DFT results

a-In-Zn-O (cation ratio In:Zn = 5:1), In atom (neighbours O at 2.10, 2.16, 2.19 and 2.20 Å; nearest metal In at 3.16 Å; 1.99 Å from the defect) with the most spin in its sphere at an O vacancy with one H 2.6 Å away (charge 0; as H on metal; the missing O was bonded to 3 In; the metals nearest to the vacant site are In at 2.0 Å, In at 2.1 Å, In at 2.3 Å, Zn at 3.3 Å and Zn at 3.3 Å) / LAK on r2SCAN geometries (remark: not checked against measurements; a learned potential made the glass; it may ionize in a larger cell; the isotropic part lacks core polarization; this form is never the stable one in HSE06) / isotropic ¹¹⁵In HFCC: 3558 MHz / ¹¹⁵In HFCC (smallest-magnitude principal component): 3475 MHz / principal value of A(¹¹⁵In) with the second-largest magnitude: 3481 MHz / ¹¹⁵In hyperfine coupling tensor principal component (largest in magnitude): 3717 MHz
GaEt3 adsorbed on bare rutile TiO2(110), coverage 0.87 per nm², intact / RPBE-D3//r2SCAN+rVV10 (remark: not checked against measurements; depends on the slab's thickness; at best metastable, as a reacted form is lower in r2SCAN+rVV10) / adsorption energy (negative if bound): -1.17 eV